We ran r²SCAN on a (111)-oriented surface of cubic RuCa2H6 (Fm-3m, no. 225) (12.3 Å slab) and found that its valence band maximum below the vacuum level is 4.07 eV.
We ran HSE on a (010)-oriented surface of orthorhombic Zn3MgO4 (Cmcm, no. 63) (7.8 Å slab) and found that its valence band maximum below the vacuum level is 5.18 eV.
We ran HSE06+D3(BJ) on a sheet of ZrTi2Sn2Se10 (C2/m) (2 layers) and found that its valence band maximum below the vacuum level is 6.06 eV.
When a (11-20)-oriented surface of trigonal Pb2MgSSe2 (P3m1, no. 156) (6.1 Å slab) is calculated with SCAN+rVV10, the valence band maximum below the vacuum level is 4.92 eV.
When a two-dimensional crystal of orthorhombic VOCl (vanadium oxymonochloride) (Pmmn, no. 59) (2 layers thick) is calculated with r2SCAN+D3(BJ), the valence band maximum below the vacuum level is 5.73 eV.
When a two-dimensional crystal of triclinic InLiI4O12 (P-1, no. 2) (2 layers thick) is calculated with r2SCAN+D3(BJ), the valence band maximum below the vacuum level is 7.22 eV.
When a (010)-oriented surface of monoclinic HgCd4Te5 (Cm, no. 8) (9.2 Å slab) is calculated with vdW-DF3-opt2, the valence band maximum below the vacuum level is 5.36 eV.
We ran mBEEF on a (100)-oriented surface of monoclinic HgAgRbTe2 (C2/m, no. 12) (6.9 Å slab) and found that its valence band maximum below the vacuum level is 4.15 eV.
We ran HSE on a (111) thin film of ThCs2I6 (around 14 Å in thickness, indices relative to the ordered structure's axes) and found that its valence band maximum below the vacuum level is 6.49 eV.
When a sheet of PH4I (P4/nmm) (1 layer) is calculated with r2SCAN+D4, the valence band maximum below the vacuum level is 6.38 eV.
We ran HSE on a (110)-oriented surface of tetragonal NiThSi (I41md, no. 109) (4.3 Å slab) and found that its valence band maximum below the vacuum level is 3.25 eV.
When a (10-10)-oriented surface of trigonal K2RbI3 (P-3m1, no. 164) (13.1 Å slab) is calculated with WC, the valence band maximum below the vacuum level is 4.51 eV.
We ran r²SCAN on a (11-20) thin film of AlZnPS (roughly 13 angstroms thick, using the ordered phase's crystallographic axes, outermost phosphorus atoms replaced by arsenic) and found that its valence band maximum below the vacuum level is 6.02 eV.
When a (100)-oriented surface of orthorhombic Hg4CdTe5 (Imm2, no. 44) (9.2 Å slab) is calculated with HSE (remark: doubtful: the cells may differ in a second way, such as a distortion that only some of them made, so their differences needn't come from the stated change), the valence band maximum below the vacuum level is 5.44 eV.
We ran r2SCAN+D4 on a two-dimensional crystal of monoclinic UB2O6 (uranyl metaborate) (C2, no. 5) (2 layers thick) and found that its valence band maximum below the vacuum level is 8.28 eV.
When the (11-20) surface of KNaPH (P3m1) (7.4 Å film) is calculated with HISS, the valence band maximum below the vacuum level is 3.21 eV.
We ran HSE on the (110) surface of HgZnS2 (Pmn21) (10.6 Å film) and found that its valence band maximum below the vacuum level is 6.47 eV.
We ran TM on a (001)-oriented surface of cubic ZnO2 (zinc dioxide) (Pa-3, no. 205) (7.3 Å slab) and found that its valence band maximum below the vacuum level is 5.08 eV.
When the (001) surface of Mg2C3 (Pnnm) (7.4 Å film) is calculated with r²SCAN, the valence band maximum below the vacuum level is 3.84 eV.
When the (11-20) surface of InAl3P2As2 (R3m) (6.0 Å film) is calculated with HSE, the valence band maximum below the vacuum level is 5.89 eV.
We ran r2SCAN+D4 on a (010)-oriented surface of orthorhombic Al2GaIn2As5 (Imm2, no. 44) (6.2 Å slab) and found that its valence band maximum below the vacuum level is 5.20 eV.
When the (001) surface of Ge2Si3 (C2/c) (9.3 Å film, hydrogen-capped) is calculated with DFT-LDA, the valence band maximum below the vacuum level is 4.87 eV.
We ran HISS on a (100)-oriented surface of monoclinic Zn2Cd3S5 (C2, no. 5) (17.9 Å slab) and found that its valence band maximum below the vacuum level is 7.07 eV.
We ran HSE on a (100)-oriented surface of orthorhombic Rh2O3 (dirhodium trioxide) (Pbcn, no. 60) (7.2 Å slab) and found that its valence band maximum below the vacuum level is 5.53 eV.
When a (100)-oriented surface of tetragonal CrCuSr2O3S (P4/nmm, no. 129) (9.7 Å slab) is calculated with HSE, the valence band maximum below the vacuum level is 3.85 eV.
When a two-dimensional crystal of CrInS3 is calculated with vdW-DF-C09, the valence band maximum below the vacuum level is 5.97 eV.
We ran HISS on the (100) surface of K2CN2 (C2/m) (8.1 Å film) and found that its valence band maximum below the vacuum level is 4.16 eV.
When a (11-20)-oriented surface of rhombohedral Mg3N2 (trimagnesium dinitride) (R-3c, no. 167) (8.1 Å slab) is calculated with PBEsol+D3(BJ), the valence band maximum below the vacuum level is 3.01 eV.
We ran GGA-PBEsol on a (100)-oriented surface of orthorhombic HgP2 (Pna21, no. 33) (9.8 Å slab) and found that its valence band maximum below the vacuum level is 4.84 eV.
When a (11-20)-oriented surface of trigonal Al3GaP2As2 (P3m1, no. 156) (3.9 Å slab) is calculated with r2SCAN+rVV10, the valence band maximum below the vacuum level is 6.01 eV.
When a (110)-oriented surface of orthorhombic HgSe (mercury(II) selenide) (Pmn21, no. 31) (7.8 Å slab) is calculated with GGA-PBEsol, the valence band maximum below the vacuum level is 5.43 eV. Experimentally, HgSe (F-43m) has an ionisation energy of 5.8 eV (photoelectric threshold).
We ran HSE on the (11-20) surface of InGaNAs (R3m) (5.6 Å film) and found that its valence band maximum below the vacuum level is 5.29 eV.